At the r²SCAN level, InRe5 in Cmmm shows a bulk elastic modulus of 293 GPa. At the SevenNet-0 (machine-learned potential) level, In3BiO7 in Cmcm shows a bulk elastic modulus of 152 GPa. At the MACE-MPA-0 (machine-learned potential) level, Mn4ZnSe2Te3 in I-4m2 shows a bulk elastic modulus of 42 GPa. According to SevenNet-l3i5 (machine-learned potential), Ga2HgTe2Se2 in P1 has a bulk elastic modulus of 27 GPa. According to GFN1-xTB (tight binding), Al4GaAs5 in I-4m2 has a bulk elastic modulus of 64 GPa. According to PBEsol, CuTa2Sb3 in P-4m2 has a bulk elastic modulus of 142 GPa. According to PBEsol, Al2NP in Pmn2_1 has a bulk elastic modulus of 119 GPa. According to MACE-MPA-0 (machine-learned potential), WMg6O8 in Fm-3m has a bulk elastic modulus of 129 GPa. According to PET-OMat-S (machine-learned potential), Co5Ru3 in Cmmm has a bulk elastic modulus of 168 GPa. According to PBEsol, perovskite MgGeO3 in Pnma has a bulk elastic modulus of 201 GPa. In experiments on MgGeO3 (Pnma), the bulk modulus is 229 GPa (perovskite). According to PBEsol, NiScC2 in P4/nmm has a bulk elastic modulus of 201 GPa. At the PBEsol level, Ga3Ra2BaSi3H3 in R3 (same cell size and shape as BaRa2Al3Si3H3) shows a bulk elastic modulus of 46 GPa.